Within HSE06 hybrid DFT, SnSiGe2 (Fmm2) (+4.5% biaxial strain in the (010) plane) is found to have a calculated band gap of 0.00 eV.